* Sb on Sn's site beside a vacancy of S in free-standing monolayer 1T-SnS2: r2SCAN+rVV10 (remark: not checked against measurements) binding energy of the complex for neutral defects (> 0 is attractive) 0.80 eV
* Al2Y in Fd-3m, Al on Y's site paired with one Y vacancy: RPBE (remark: not checked against measurements) binding energy of the complex for Y vacancy and Al on Y's site (> 0 is attractive) -0.09 eV
* Re_Mo with an adjacent S vacancy in freestanding single-layer 2H-MoS$_{2}$: r2SCAN+rVV10 (remark: not checked against measurements) binding energy of the complex for neutral defects (> 0 is attractive) 0.86 eV
* Sn_B–V_N complex in free-standing monolayer h-BN: HSE06 (remark: depends on the cell's size; not checked against measurements) binding energy of the complex for neutral defects (> 0 is attractive) 5.39 eV
* substitutional vanadium at the W site with an adjacent H adatom in free-standing monolayer 2H-WS$_{2}$: HSE06 (remark: the same atoms are lower as another defect; not checked against measurements) binding energy of the complex for neutral defects (> 0 is attractive) 1.77 eV
* O on Se's site beside O on Se's site in the same plane in free-standing monolayer 2H-WSe2: rev-vdW-DF2 (remark: not checked against measurements) binding energy of the complex for neutral defects (> 0 is attractive) -0.06 eV
* RhSi in Pnma, Si_Rh-V_Rh pair: r2SCAN (remark: not checked against measurements) binding energy of the complex for Rh vacancy and Si on Rh's site (> 0 is attractive) 0.54 eV
* Al$_{3}$Ti in I4/mmm, Al_Ti-V_Ti pair, TiAl3 prototype, Pearson symbol tI8: r2SCAN (remark: not checked against measurements) binding energy of the complex for Ti vacancy and Al on Ti's site (> 0 is attractive) 0.09 eV
* Nb substitution at Mo paired with a neighbouring H adatom, free-standing 2D 2H-MoTe$_{2}$: r2SCAN+rVV10 (remark: the same atoms are lower as another defect; not checked against measurements) binding energy of the complex for neutral defects (> 0 is attractive) 1.14 eV
* vacancy of P beside a vacancy of P across the layer in free-standing monolayer phosphorene: r2SCAN+rVV10 (remark: depends on the cell's size; not checked against measurements) binding energy of the complex for neutral defects (> 0 is attractive) 1.05 eV
* Cr on Mo's site beside a vacancy of Se in free-standing monolayer 2H-MoSe2: rev-vdW-DF2 (remark: not checked against measurements) binding energy of the complex for neutral defects (> 0 is attractive) -0.21 eV
* Ta$_{2}$Si in I4/mcm, Si_Ta-V_Ta pair: PBEsol (remark: not checked against measurements) binding energy of the complex for Ta vacancy and Si on Ta's site (> 0 is attractive) 0.70 eV